Computed values

monoclinic Cs4IrO4 [No. 12], (010) surface plane, t_film = 6.7 Å; HSE06; ionization potential 2.17 eV
monoclinic ordered Ga0.8Al0.2As [No. 8], (010) surface plane, t_film = 8.1 Å; PBEsol; ionization potential 5.08 eV